First-principles data

Compound, Case, Functional, Remark, Site-projected moment of Mg (Hirshfeld scheme) [μ_B], M_tot [μ_B]
"one Mg atom on a perfect, vacancy-free 1T-TiS2 ML sheet (freestanding)", at the energy maximum along the penetration reaction coordinate, r²SCAN+rVV10, the spin state depends on the k-mesh, 0.01, 1.95
one Mg atom on free-standing graphene with a six-atom hole (one ring) whose 6 rim atoms are replaced by N, where it lands, r²SCAN+rVV10, the spin state depends on the k-mesh, 0.00, 0